At the PBEsol level, helium diffusing interstitially in rhombohedral lanthanum aluminum oxide (path: the lowest for long-range travel, charge 0) (remark: rough, as the host's stress is far from linear; depends on the cell's size; not checked against measurements) shows a migration volume (positive if pressure raises the barrier) of 1.8 Å³, a slope of the migration barrier with tensile biaxial strain in the (001) plane of -160 meV/%, a slope of the migration barrier with tensile strain under uniaxial stress along [100] (minimum over orientations) of -173 meV/% and a slope of the migration barrier with tensile strain under uniaxial stress along [100] (maximum over orientations) of 55 meV/%.
At the HSE06 level, tantalum diffusing interstitially in monoclinic zirconium oxide (#14) (path: the lowest for long-range travel along one line, charge +2) (remark: a rival form or path lies close; not checked against measurements) shows a migration volume (positive if pressure raises the barrier) of 0.5 Å³.